Formula	Symmetry	System	Method	Remark	Result
solid Fe(C5H4SiMe3)2 (C5H4SiMe3 has SMILES C[Si](C)(C)c1cc[cH-]c1)	-	molecular crystal, space group P21/c, 2 formula units per primitive cell	PBE0-D4//rev-vdW-DF2	the same calculation in rev-vdW-DF2 missed its lab check on differences between like compounds	sublimation enthalpy at 298 K 96.1 kJ/mol
F-covered W(100) at a coverage of 5.0 F atoms/nm², starting from the clean surface	-	removal of one surface atom as WF(g), 0.80 nm² cell	r2SCAN+rVV10	not checked against measurements; an upper bound; r2SCAN+rVV10's magnetism here may be an artefact	removal energy (at the easiest site found, with any ligands taken from the surface) 8.56 eV
bare Cu(110)	-	ordered monolayer of the carboxylic acid C13H26O2 (R-COOH → RCOO* + ½ H2, R = dodecyl), 4.46 molecules per nm², 2 per cell	rev-vdW-DF2	this kind of calculation missed its lab check	monolayer thickness (from the uncoated surface's top atom to the molecules', not counting H) 14.6 Å
ferroelectric Pca2_1 HfO$_{2}$(111) film sandwiched between Co(0001) electrodes under short-circuit conditions	-	6 cation planes thick, hcp Co strained to fit the film, abrupt single-domain model, polarization counted from cubic fluorite	PBEsol on r2SCAN+rVV10 geometries	the same calculation in r2SCAN+rVV10 missed its lab check; an electrode reconstructed; includes any change in the interface's bonding	change in the electron barrier on polarization switching (pointing away from the electrode minus toward it) -0.09 eV
ZnS	F-43m	Cu on Zn's site at the intrinsic stacking fault on (111), charge -1	DFT-r2SCAN	-	Bader charge of Cu (on the site nearest the fault plane) 0.53 e; distance from Cu to its nearest atom (on the site nearest the fault plane) 2.291 Å; Bader charge of Cu (far from the fault) 0.52 e; distance from Cu to its nearest atom (far from the fault) 2.30 Å
surface-hydroxylated anatase TiO$_{2}$(001) (4.7 OH_t/nm²)	-	surface O atom (bonded to H, and to C of the adsorbate; accepting an H bond from O, donating an H bond to O; 1.3 Å above the adsorbate-free surface's top heavy atom) beside reacted MeCHO (turned into C2H5O2 (with OH from the slab, on Ti)), coverage 0.78 per nm²	PBEsol ΔSCF on r2SCAN+rVV10 geometries	the real surface's full reconstruction is left out; other products may be lower	core-level O 1s binding energy (from the vacuum level of the adsorbate-free surface, calibrated to one measured line) 538.04 eV; core-level O 1s binding-energy shift (relative to the substrate's own line) 2.35 eV
(0001)-oriented 4H-SiC in which every outermost silicon atom carries one hydrogen atom	-	etch step (*C)3Si• + Br2(g) → (*C)3SiBr + Br(g) (the dangling bond taking Br from Br2), 0.98 nm² cell	r2SCAN+rVV10	on the hexagonally stacked one of this polytype's two terraces	highest occupied level of the slab (before the step, relative to vacuum) -5.37 eV; lowest unoccupied level of the slab (before the step, relative to vacuum) -3.63 eV; highest occupied level of the slab (after the step, with any gaseous product gone, relative to vacuum) -6.27 eV; lowest unoccupied level of the slab (after the step, with any gaseous product gone, relative to vacuum) -3.45 eV
Al1 P1	F-43m, no. 216	Si_P at the Al core of the 30° Shockley partial dislocation, Burgers vector 1/6⟨112⟩, line along ⟨110⟩, glide plane (111), core structure: glide set, with its core atoms paired along the line, one defect per 15.5 Å of line	HSE06 on r2SCAN geometries	the same calculation in r2SCAN missed its lab check in Si; includes the potential of a charged line, which depends on the cell	binding energy to the dislocation (positive if they attract, Fermi level 1.21 eV above the valence band) 1.05 eV; binding energy to the dislocation (positive if they attract, Fermi level 2.28 eV above the valence band) 0.18 eV
Al1 N1	-	Y$_{\mathrm{Al}}$-V$_{\mathrm{Al}}$ pair, charge -2, spin 1/2, about Cs symmetry, nucleus: Al with 5 N at 1.86 to 2.23 Å, 1.86 Å from the atom with the most spin	DD-PBE0 on HSE06 geometries	-	quadrupole coupling eQVzz/h of ²⁷Al 8.88 MHz; net spin on the atom (in its Voronoi cell) -0.009 electrons
the aqueous cleavage of the Ge-O bond of GeH(GeH3)2-OH (a cluster model of germanium) by acid hydrolysis with H3O⁺	-	3 further explicit waters, etchant at 1 mol/L, associative path	ωB97M-V/SMD//B3LYP-D4	this method missed its lab check	Gibbs energy of the reactant complex relative to the separated reactants (25 °C) 15.9 kJ/mol; Gibbs energy of the intermediate relative to the separated reactants (adduct, 25 °C) 15.7 kJ/mol; Gibbs energy of the product complex relative to the separated reactants (25 °C) 17.3 kJ/mol
amorphous In-Zn-O with In:Zn = 5:1	-	Zn atom (bonded to 4 O; 3.43 Å from the defect) at interstitial H (charge -1; as a hydroxyl; nearest metals Zn at 2.5 Å, In at 2.7 Å, In at 2.9 Å, In at 2.9 Å and In at 3.1 Å)	DFT-r2SCAN	such values missed their lab check; a learned potential made the glass; it may ionize in a larger cell; metals trap two of the electrons, and in HSE06 such forms are almost never as stable as charge +1; includes a lasting rearrangement of the glass	quadrupole coupling C_Q of ⁶⁷Zn -24.2 MHz; field-gradient asymmetry η 0.19
Mo at the Σ7 symmetric tilt GB with (321) boundary plane and [-111] rotation axis in fcc Ir	-	substituting for Ir 2.5 Å from the boundary plane, one solute atom per 0.83 nm²	DFT-r2SCAN	this method missed its lab check	segregation energy from a substitutional site in bulk Ir (negative if bound) 0.30 eV
Si(100)-(2×1):H with one H per dimer atom	-	etch step (*Si)2(*SiH)Si(OCH3) + HCl(g) → (*Si)2SiCl(OCH3) + *SiH2 (HCl breaking the Si-Si dimer bond), 1.18 nm² cell	r2SCAN+rVV10	-	change in the cell's outward dipole (at the transition state, from the surface before the step) -0.31 e Å; Hirshfeld charge of the reacting Cl atom (at the transition state) -0.21 e; Hirshfeld charge of the reacting H atom (at the transition state) -0.03 e; change in the cell's outward dipole (with the products adsorbed, from the surface before the step) 0.03 e Å
SiH$_{2}$CH$_{3}$(ads) on TiSi$_{2}$(111) (C54 phase, Si termination) with a precoverage of 8.8 Si/nm²	-	1.36 nm² cell	optB88-vdW//rev-vdW-DF2	the same calculation in rev-vdW-DF2 missed its lab check on clean surfaces	formation energy (against CH4(g), SiH4(g) and H2(g)) -0.46 eV; change in adsorption energy from the clean surface (positive if weaker) -0.21 eV
gas-phase dissociation Nb(O)Et3 → Nb(O)Et2 + C2H5	-	-	ωB97M-V//ωB97X-D3(BJ)	not checked against measurements	bond dissociation energy at 0 K 2.64 eV
clean Mo(110) surface	-	band of the up-and-down vibration of H bonded to three Mo (mixed with the in-plane vibration of H bonded to three Mo; the lower in wavenumber of 2 such; one mode per cell) at the reacting site after the step SiH3* → SiH2* + H* (earlier: SiH4 dissociates at its bond to H), 1.1 nm² cell	r2SCAN+rVV10	such values missed their lab check in r2SCAN+rVV10; the product may have lower forms	harmonic wavenumber 1131 cm-1; harmonic wavenumber with D in place of H 801 cm-1
an extra Rh atom in amorphous ZrO2	-	mean over cells' lowest sites	PBEsol on r2SCAN geometries	not checked against measurements; a learned potential made the glass	transition level above valence band (+3/+1) 1.67 eV; transition level above valence band (+1/-1) 2.49 eV
cation-codoped polar orthorhombic Hf$_{0.5}$Zr$_{0.5}$O$_{2}$ containing Sr (6.25% of cation sites) and Nb (12.5% of cation sites)	-	stress-free, one quasi-random Hf13Zr13Nb4Sr2O64 cell	DFT-HSE06	not checked against measurements	mean optical permittivity 4.63
CuAu-ordered Ga$_{0.5}$Al$_{0.5}$As	P-4m2, no. 115	Pd$_{\mathrm{i}}$ center, an ordered alloy, with the pure elements as reservoirs	rev-vdW-DF2 with HSE06 band edges	a lower state may be missing; not checked against measurements	formation energy with Fermi level in mid gap 1.02 eV; most stable charge with Fermi level in mid gap 0.00 e
thermal (non-plasma) ALD of Ni onto Ni(111) with sequential Ni(iPr-dad)2 and H$_{2}$O$_{2}$ exposures, Ni(iPr-dad)2 first	-	doses: 10 Pa for 2 s then 100 Pa for 10 s, with 5 s purges, iPr-dad: 1,4-diisopropyl-1,4-diazabutadiene	a mean-field microkinetic model on optB88-vdW//rev-vdW-DF2 (worse than guessing on published processes)	this model missed its lab check; the model has no sink for the precursor's carbon, so any that stays limits growth; no sign that the precursor is stable	highest temperature of the ALD window (scanned from 50 to 400 °C) 400 °C
bilayer of H-WSeTe (Te-W-Se from the bottom) on H-WSeTe (Se-W-Te from the bottom) in AbA BaB stacking	-	sites lettered from the bottom, anions in capitals	rev-vdW-DF2	not checked against measurements	interlayer shear mode of rigid layers 17.6 cm-1; interlayer breathing mode of rigid layers 24.9 cm-1
Ga1 In1 O4 Zn1	R3m, no. 160	P$_{\mathrm{In}}$ center, ordered model, charge +2	r2SCAN + T-matrix	not checked against measurements; the defect's scattering is probably a little low; a charged defect's resonance can depend on the cell's size; the real, disordered material conducts heat much less well	lowest resonant phonon-scattering frequency (sharp or broad, from the scattering phase shifts) 2.4 THz
cubic Y$_{2}$O$_{3}$	-	F$_{\mathrm{O}}$-Hf$_{\mathrm{Y}}$ pair, charge -2, spin 1, on the Y site with 6 O at a mean 2.28 Å, about C1 symmetry, nucleus: Hf with 5 O at 2.09 to 2.24 Å, part of the defect, 3.72 Å from the atom with the most spin	PBEsol on HSE06 geometries	-	net spin on the atom (in its Voronoi cell) 0.148 electrons
HCOOH* → HCO* + OH* elementary step on ruthenium (10-15) with 1.8 acac ligands per square nanometre	-	1.69 nm² cell, acac: acetylacetonate	rev-vdW-DF2	this method missed its lab check on clean surfaces' barriers; the clean surface's value is doubtful; the clean surface's cell may differ in width	energy of the transition state less that on the clean surface, both relative to the gas -0.25 eV